{"formula": "hexagonal CdSe", "case": "Znᵢ", "xc": "DD-RSH-CAM", "remark": "the guest may have taken a host atom's site", "closest zinc–selenium distance, charge state +2 [Å]": 2.41}
{"formula": "monolayer MoS2, after replacing 11.5 S per nm² by Cl", "case": "removal of one surface atom as MoCl5(g), 1.40 nm² cell", "xc": "RPBE//r2SCAN+rVV10", "remark": "not checked against measurements; an upper bound", "removal energy at the easiest site found, with any ligands taken from the surface [eV]": 5.12}